Calculated properties

r2SCAN meta-GGA predicts that Mn occupying a Si site at the coincidence-site-lattice Σ5 (310)[001] symmetric tilt boundary in fluorite CoSi2 (solute swapped for a Si atom 0.2 Å from the plane of the boundary, one per 0.89 nm² of boundary area) (remark: not checked against measurements) has a segregation energy from a substitutional site in bulk CoSi2 (negative if bound) of -0.87 eV.